DFT results

r2SCAN run on monoclinic HgBaGe2O6 (space group P2_1/c, #14) finished: mean atomic volume = 16.8 A^3/atom
r2SCAN run on monoclinic SrZn2O7Te2 (space group C2, #5) finished: enthalpy of formation = -1.63 eV/atom